Computed values

Ag₈AlBa₁₆O₃₂Sc₇ (I4/mmm) by r²SCAN → mean atomic volume 17.6 Å3/atom
Bi₄Dy₅Te (I4/m) by r2SCAN+rVV10 (remark: 100% if the elements aren't told apart) → percentage of total facet area from the dominant form in the equilibrium morphology 67 %
(100) InNi₂Sc₂ surface (P4/mbm), no spin by r²SCAN → surface energy γ 1.58 J m-2
(0001) BiSbSiZn surface (R3m) by PBEsol → surface energy γ 0.29 J m-2
N₂YZr (R3̄m), hydrogen interstitial by revTPSS → interstitial hydrogen binding energy -0.98 eV, excess volume of the cell with one added H atom over the pristine cell 3.4 Å3, change in total magnetic moment of the cell on adding one H atom 0.00 Bohr magnetons
La2Pt4B (P21/m) by PBEsol → enthalpy of formation -0.92 eV/atom
Zr3NbN4 (Pm-3m) by r²SCAN → rigidity modulus 156 GPa, E 393 GPa
(331̄) C₁₂Cd₁₁KN₂₄ surface (C2/m) by r²SCAN → surface energy γ 0.36 J m-2
STeZn₂ (Pna2₁) by r2SCAN+rVV10 → calculated density 5.15 g/cm³, formation energy ΔEcp relative to the most competing phases 36 meV/atom, cohesive energy (E_coh) 2.95 eV/atom
Ag₁₆Ca₆N (Im3̄m), neutral nitrogen vacancy defect, N-rich by r²SCAN → E_form 2.53 eV
AgSe₃Y₄ (Cmmm) by r2SCAN+rVV10 → magnetic moment 0.00 μ_B/atom
Ti7SiO16 (Pc) by HSE06 → calculated band-gap energy 3.96 eV